First-principles data

r2SCAN+rVV10 gives the band of the symmetric C-H stretch of CH2 bonded to C and N (one mode per cell) at the reacting site after the step (O)2Hf(NEtMe)2* + H2O → (O)2Hf(NEtMe)(OH)* + HNEtMe (earlier: Hf(NEtMe)4 binds at O-H and loses NEtMe as HNEtMe, then the grafted group loses NEtMe as HNEtMe to another O-H) on OH-terminated amorphous SiO₂ (4.1 OH nm⁻²) (1.5 nm² per periodic cell) (remark: not checked against measurements; one small patch, and a learned potential made the glass; the product may have lower forms) an infrared intensity I_⊥ (per cell, field perpendicular to the surface plane) of 12 km/mol.
HSE06 ΔSCF on r2SCAN geometries predicts that a Zn atom (neighbours O at 1.94, 2.03, 2.04 and 2.47 Å; H at 1.60 Å; nearest metal Zn at 2.92 Å; 1.6 Å from the defect) at interstitial H (charge -1; as H on metal; nearest metals Zn at 1.6 Å, Zn at 2.0 Å, Zn at 2.4 Å, Ga at 2.5 Å and Ga at 2.9 Å) in amorphous Ga-Zn-O with Ga:Zn = 1:2 (remark: not checked against measurements; a learned potential made the glass; usually not the lowest form at this charge; includes a lasting rearrangement of the glass; without the cell's charged background, about 0.2 eV higher per unit of positive charge) has a Zn 2p core-level shift (CLS) from the mean Zn binding energy in the pristine film of -0.18 eV.
transition-state theory on r2SCAN+rVV10 predicts that a lone Mg adatom at a step of Au(100) whose edge runs along a close-packed row (remark: this method missed its lab check on barriers) has a step-down hop rate per path at 25 °C of 0.0026 s⁻¹, a step-down hop rate per path at 100 °C of 3.3 s⁻¹, a step-down hop rate per path at 250 °C of 11000 s⁻¹ and a step-down hop rate per path at 400 °C of 1e+06 s⁻¹.
ωB97M-V//ωB97X-D3(BJ) predicts that gaseous ScH(tBu)2 (name: bis(tert-butyl)hydridoscandium) (remark: not checked against measurements) has a vertical ionization energy of 7.47 eV, an adiabatic ionization potential of 6.72 eV, an electron affinity (adiabatic, anion rearranged) of 0.43 eV and a VDE of the anion after isomerisation of 0.77 eV.
r²SCAN predicts that an O atom (bonded to 3 In and 1 Zn; 3.48 Å from the defect) at interstitial H (charge -1; as a hydroxyl; nearest metals Zn at 2.6 Å, In at 2.7 Å, Ga at 2.8 Å, In at 2.9 Å and In at 2.9 Å) in amorphous 5:1:6 indium-gallium-zinc oxide (remark: such values missed their lab check; a learned potential made the glass; it may ionize in a larger cell; metals trap two of the electrons, and in HSE06 such forms are almost never as stable as charge +1; the sign means little, as η is near 1) has a ¹⁷O C_Q of -1.98 MHz and an electric field gradient asymmetry parameter of 0.98.
B2GP-PLYP-D3(BJ)//ωB97X-D3(BJ) gives the gas-phase dissociative ionization e⁻ + PH(NEtMe)2 → PH(NEtMe) + NEtMe⁺ (rearranged) + 2 e⁻ (remark: not checked against measurements) an E_th (thermochemical, 0 K) of 7.97 eV.
binary-encounter-Bethe (BEB) theory on G0W0 levels//ωB97X-D3(BJ) gives gaseous Al(vinyl)3 (name: trivinylaluminium) (remark: not checked against measurements) a 100 eV total electron ionisation (EI) cross-section of 18.2 Å², a 200 eV total electron ionisation (EI) cross-section of 14.1 Å², a 500 eV total electron ionisation (EI) cross-section of 8.07 Å² and a 1000 eV total electron ionisation (EI) cross-section of 4.84 Å².
HISS gives N on Si's site next to interstitial C in diamond cubic Si [Fd-3m] (net spin 1 μB at charge 0 and 0 μB at charge -1) a mass-weighted atomic displacement between the relaxed 0 and -1 charge states of 1.26 amu^½ Å and a maximum atomic displacement between charge states 0 and -1 of 0.19 angstrom.
ωB97M-V//r2SCAN+rVV10 gives the reaction Fe* + SiF4(g) → [1 Si in Fe's place, with 1 F adsorbed]* + FeF3(g) at a top Fe atom (originally bonded to 5 O) on adsorbate-free α-Fe₂O₃(011̄2) (1.35 nm² slab cell) (remark: not checked against measurements; a state may be metastable) a conversion energy ΔE_conv of 1.96 eV.
B3LYP-D4/C-PCM with no outer waters predicts that aqueous [Ni(C5H7O2)2(H2O)2] (octahedral, triplet, ligand bound by 4 carbonyl O; ligand, in any protonation state: acetylacetonate) has a largest harmonic vibrational wave number ν̃ of 3830 1/cm.
r²SCAN predicts that a Ga atom (bonded to 4 O; 3.51 Å from the defect) at an O vacancy with one H 3.7 Å away (charge -1; as H on metal; the missing O was bonded to 1 In and 2 Ga; the metals nearest to the vacant site are In at 1.5 Å, In at 2.0 Å, In at 2.4 Å, In at 3.3 Å and Ga at 3.3 Å) in amorphous In-Ga-O with In:Ga = 1:1 (remark: not checked against measurements; a learned potential made the glass; it may ionize in a larger cell; metals trap two of the electrons, and in HSE06 such forms are almost never as stable as charge +1; without the cell's charged background, about 0.2 eV higher per unit of positive charge; with the core hole its sign may differ) has an initial-state chemical shift of the Ga 1s binding energy from its mean in the defect-free film of 0.10 eV and a Ga 1s binding energy shift in the initial-state approximation, relative to the same atom without the defect of 0.01 eV.
non-spin-polarized r2SCAN+rVV10//rev-vdW-DF2 gives the reaction CHC* + O* → C2* + OH* on Ir(100) (remark: the same calculation in rev-vdW-DF2 missed its lab check; these minima needn't be the lowest) a forward reaction barrier relative to the local minimum directly before the TS of 1.261 eV and a reverse E_a from the product-side minimum next to the TS of 0.628 eV.
r²SCAN predicts that Bi on Ge's site at the perfect screw dislocation in Ge [Fd-3m] (Burgers vector 1/2⟨110⟩, line along ⟨110⟩, core structure: glide set, reconstructed with a double period, one defect per 16.1 Å of line) has a nearest-neighbour distance of Bi in the bulk, charge state +1 of 2.70 angstrom and a Löwdin charge of Bi in the bulk, charge state +1 of 0.35 e.
RPBE//r2SCAN+rVV10 predicts that the reaction OMe* → O* + CH3* (ligand's decomposition on a metal; following MeOH → OMe* + H) on bare Pt(111) surface (in-plane supercell area 1.07 nm²) (remark: not checked against measurements; its electronic state is in doubt) has an energy of reaction of -0.08 eV.
r²SCAN gives an O atom (bonded to 3 In; to 2 In and 1 Zn without the defect; 2.13 Å from the defect) at interstitial H (charge -1; as H on metal; nearest metals Zn at 1.6 Å, In at 1.9 Å, In at 3.0 Å, In at 3.4 Å and In at 3.5 Å) in amorphous 3:1:1 indium-gallium-zinc oxide (remark: such values missed their lab check; a learned potential made the glass; usually not the lowest form at this charge) a ¹⁷O C_Q of 4.09 MHz and an electric field gradient asymmetry parameter of 0.40.
DD-PBE0 on HSE06 geometries gives Y_Hf–Ti_Hf in hafnon (hafnium orthosilicate) (charge 0, spin 1/2, about C1 symmetry, nucleus: O with 1 Si at 1.67 Å, 1 Ti at 2.18 Å and 1 Y at 2.33 Å, with the most spin) an a_iso(¹⁷O) of -69.6 MHz, an A_dip(¹⁷O) (A∥ = A_iso + 2A_dip) of -83.9 MHz, a C_Q(¹⁷O) of -7.77 MHz and a net unpaired spin inside the atomic Voronoi polyhedron of 0.524 electrons.
r2SCAN+rVV10 predicts that AlN (wurtzite), Mg content 16.7% and Zr content 16.7% of cation sites (biaxially strained (-2%) (0001) film, single Al₃₂Mg₈Zr₈N₄₈ SQS, coherent polarization reversal through the layered hexagonal phase) (remark: not checked against measurements) has a ferroelectric switching energy barrier of 396.4 meV per formula unit, an energy difference between the reversed and initial states at fixed dopant positions of -5.6 meV per formula unit and a half of the polarisation reversal 2P_s along the c-axis of 126.9 μC/cm².
r2SCAN+rVV10 predicts that one Ne atom in a-GeS₂ (remark: not checked against measurements; a learned potential made the glass; in some cells a lower site may be missing) has a ΔE_sol (free gas → lowest-energy site, negative if exothermic, median over 5 cells) of -0.12 eV and a ZPE-corrected solution energy at the most stable site (relative to the free gas, negative if bound, median of 5 cells) of -0.12 eV.
HSE06 on r2SCAN geometries predicts that InGaZnO₄ (R3m) containing 1.4×10²¹ cm⁻³ of Re_Zn defects (11.1% of Zn sites) (Ga/Zn layered crystal (distinct Ga and Zn layers), neutral dopant superlattice, pristine r2SCAN lattice constants, dopant site symmetry 1, without spin-orbit coupling) (remark: not checked against measurements; another form is close in energy, and other methods may prefer it) has a theoretical average energy of the lowest in-gap majority-spin Re d state, referenced to the valence band maximum of 1.23 eV, a theoretical bottom of the lowest majority-spin Re d level in the gap (above the valence band edge) of 1.23 eV, a theoretical top of the lowest in-gap Re d level in the majority-spin channel, above the VBM of 1.24 eV, a filling of the lowest majority-spin Re d level in the gap of 100 % and a share on Re of the lowest majority-spin Re d level in the gap of 69 %.
r²SCAN gives Al at the Σ9 (114)[1-10] symmetric tilt grain boundary in bcc W (one solute atom per 0.85 nm²) (remark: this method missed its lab check) a ΔE_seg for the most stable segregation site, bulk W substitutional reference (negative = attractive) of -0.74 eV.
LAK on r2SCAN geometries gives the O atom (of those within 4 Å) whose 1s level changes most at an O vacancy (charge 0) in amorphous In-Ga-O with In:Ga = 3:1 (remark: such values missed their lab check; a learned potential made the glass; some sites may ionize in a larger cell; some sites aren't minima in HSE06; some sites include a lasting rearrangement of the glass) a ¹⁷O NMR quadrupolar coupling magnitude abs(C_Q), averaged over the 3 sites with 3 O–In and 1 O–Ga bonds each of 2.08 MHz, a mean absolute value of C_Q(O-17) over the 5 sites bonded to 4 In of 2.02 MHz and a ¹⁷O NMR quadrupolar coupling magnitude abs(C_Q), averaged over the 3 sites with 1 O–In and 2 O–Ga bonds each of 4.52 MHz.
PBE0-D3(BJ)/SMD//B3LYP-D4 with no outer waters gives the association equilibrium [Ge(HPO₄)(OH)₄]²⁻ + H₃PO₄ ⇄ [Ge(HPO₄)(H₂PO₄)(OH)₃(H₂O)]²⁻ in aqueous medium (ligand, in any protonation state: phosphate) (remark: not checked against measurements, and ωB97M-V/SMD's mean absolute error on binding constants is 9.3 log units) a common logarithm of the reaction equilibrium constant at 25 °C of 7.6.
r²SCAN predicts that P_S in zinc-blende ZnS (charge +3, C1 symmetry, further mode above the host's phonon bands: the 3rd highest of 3 calculated, largest on an S with 4 Zn as neighbours) (remark: the defect has a further local mode, which wasn't calculated; the cell may be too small) has a harmonic frequency ω of 385 1/cm.
ωB97X-D3(BJ) gives the gas-phase abstraction Ir(Me-amd)(CO)2 + H → Ir(CH3NC(CH2)NCH3)(CO)2 + H2 (Me-amd: N,N'-dimethylacetamidinate) a C–H bond distance (reacting bond, first reactant) of 1.10 angstrom, a Mayer bond order of the first reactant's reacting carbon–hydrogen bond of 0.94, a q_Hirshfeld(Ir) in the first reactant of 0.06 e and a Hirshfeld partial charge on C at the reaction center of the first reactant of -0.10 e.
B3LYP-D4/C-PCM predicts that SiH₂(GeH₃)-H + NH₂O⁻ (aqueous Si-H cleavage, SiGe cluster model) (associative pathway, 3 additional explicit waters, etchant concentration 1 mol/L) (remark: this method missed its lab check) has a free energy difference at 25 °C between the two points that fix the ωB97M-V barrier (upper minus lower) of 80.6 kJ mol⁻¹.
r2SCAN+rVV10 predicts that a free-standing (001) film of 6 cation layers cut from polar orthorhombic (Pca21) ZrO2 (polar axis c, 1×2 cell, with 2 × (OH⁻ added on the positive face and H⁺ added on the negative face), doped with 2 Dy for Zr and 1 O vacancy per 53 Å² cell, dopants in the middle layers) (remark: not checked against measurements; the doped film is only metastable; sensitive to the arrangement of H; the k-mesh can miss a band edge; 4f levels left out) has an ionisation potential at the positive polar surface of 6.56 eV, an E_vac − E_VBM at the negative polar surface of 7.06 eV, an electron affinity (EA) on the face with positive polarisation charge of 2.57 eV, an E_ea (negatively polarised face) of 3.07 eV and a theoretical VBM–CBM gap (counting any surface states) of 4.0 eV.
r²SCAN gives amorphous Ni₅₀Zr₅₀ with one Zr atom replaced by P (mean value over the sites sampled) (remark: not checked against measurements; a learned potential made the glass; only 2 sites gave a value) a site-substitution energy against elemental bulk P and Zr of -1.31 eV.
PBEsol ΔSCF on HSE06 geometries predicts that a Ga atom (bonded to 1 H at 1.58 Å and 3 O at 1.88 to 1.93 Å; bonded to the added H; 0.2 Å into the β-Ga2O3 from the interface) at interstitial H (charge -1; 1.1 Å into the amorphous Al2O3 from the interface) in a stack of amorphous Al2O3 on β-Ga2O3(-201) (remark: atoms' shifts narrowly missed their lab check; one small model of the interface; the glass has partly ordered) has a Ga 2p core-level shift relative to the mean line in defect-free β-Ga₂O₃ of -0.95 eV, an initial-state part of the Ga 2p shift (relative to the mean line inside the β-Ga2O3 without the defect) of -0.71 eV and a final-state (screening) part of the Ga 2p shift (relative to the mean line inside the β-Ga2O3 without the defect) of -0.24 eV.
DD-r2SCAN predicts that S_N–F_N in wurtzite gallium(III) nitride [P6₃mc] (total spin moment of 0 μB in the +3 charge state and 1 μB in the +2 charge state, with a metastable structure in the +3 charge state) (remark: one charge is never the lowest (negative U); the pair isn't bound at some charges) has a mass-weighted atomic displacement between the relaxed +3 and +2 charge states of 4.13 amu^½ Å and a maximum atomic displacement between charge states +3 and +2 of 0.65 angstrom.
r2SCAN+rVV10 predicts that the reaction Sn(DME)* + 4 F* → Sn vacancy + SnF4(DME)(g) (DME = 1,2-dimethoxyethane) at a top Sn atom (originally bonded to 6 F) on (001) SnF₄ (1.65 nm² slab cell) (remark: not checked against measurements) has an energy required for desorption of the etch product of 4.17 eV.
r²SCAN predicts that an O atom (bonded to 4 In; 2.90 Å from the defect) at an O vacancy holding one H (charge +1; as H on metal; the missing O was bonded to 3 In; nearest metals In at 2.0 Å, In at 2.3 Å, In at 3.4 Å, In at 3.6 Å and In at 3.8 Å) in amorphous In-Zn oxide (In:Zn = 2:1) (remark: not checked against measurements; a learned potential made the glass; without the cell's charged background, about 0.2 eV higher per unit of positive charge; with the core hole its sign may differ) has an initial-state chemical shift of the O 1s binding energy from its mean in the defect-free film of 0.26 eV and an O 1s binding energy shift in the initial-state approximation, relative to the same atom without the defect of -0.04 eV.
harmonic transition-state theory on rev-vdW-DF2 gives SiHCl₃* → SiHCl₂* + Cl* over RuSi(110) in the CsCl structure type, Ru/Si-terminated, carrying 6.2 CO/nm² (slab cell with a surface area of 0.97 nm²) (remark: this method missed its lab check on clean surfaces' barriers; the surface itself rearranges; DFT didn't follow the whole path) a common logarithm of the rate constant of the back reaction in s⁻¹ per site, at 300 °C and unit coverages of -4.5.